Calculated properties

Within DFT (PBEsol), a (10-10)-oriented surface of Ni6Ge2Si [P-62m, hexagonal] (film thickness 22.2 Å) is found to have a vacuum work function of 4.94 eV.
Within DFT (PBEsol), a neutral molybdenum-on-zinc antisite (Mo_{Zn}) in MoPd6Zn [P4/mmm, tetragonal] (periodic cell with 32 atoms) is found to have a D(E) averaged from about 0.4 eV below to about 0.4 eV above EF of 0.802 states/eV per atom.
Tantalum-site titanium (Ti_{Ta}) in TaIrSi [Pnma, orthorhombic] (site fraction 1/8) was studied in DFT (PBEsol), where its D(E) averaged from about 0.4 eV below to about 0.4 eV above EF equals 0.371 states/eV per atom.
Sc2IrO6 [P42/mnm] was studied in r2SCAN meta-GGA, where its a-axis lattice constant equals 4.719 Å and its cell length c equals 9.419 Å.
Within HSE06 hybrid DFT, In substituting for Zn (next to 6 Pd and 8 Zn) in Pd2Zn3 [R-3m] (1 in 21) is found to have a D(E) averaged from about 0.4 eV below to about 0.4 eV above EF of 0.188 states/eV per atom.
Within DFT (PBEsol), Sc3RhGaAl2Sn2 [Amm2, orthorhombic] is found to have a lowest Γ-point phonon frequency excluding acoustic modes (imaginary reported as negative) of 102.1 cm-1.
The (001) surface of TiMoSi4 [C2/m] (7.1 Å film) was studied in HSE03, where its vacuum work function equals 4.35 eV.
Within HSE06 hybrid DFT, a (100)-oriented surface of CrRu3 [Imm2, orthorhombic] (film thickness 5.3 Å) is found to have a calculated Eg of 0.00 eV.
Within r2SCAN meta-GGA, a (110)-oriented surface of PdNiCu [I4mm, tetragonal] (film thickness 7.5 Å) is found to have a D(E) averaged from about 0.2 eV below to about 0.2 eV above EF of 0.836 states/eV per atom, a degree of spin polarisation around EF of -64.29 % and a largest single-site spin moment (m_max) of 1.037 μ_B.
Within HISS, a (11-20)-oriented surface of V3Ru4Zn [R-3m, rhombohedral] (film thickness 10.5 Å) is found to have a calculated Eg of 0.00 eV.
Hf4ZnGaN2 [P-6m2, hexagonal] was studied in HSE06 hybrid DFT, where its D(E) averaged from about 0.4 eV below to about 0.4 eV above EF equals 0.241 states/eV per atom.
Phosphorus-site tin (Sn_{P}) in SrPS3 [P21/c, monoclinic] (12.5% Sn substitution) was studied in DD-PBE0, where its calculated max. energy gap near EF equals 2.759 eV, its calculated HOMO-LUMO energy gap ΔEHL equals 1.587 eV, its total magnetization of the cell equals 1 μ_B and its largest single-site spin moment (m_max) equals 0.114 μ_B.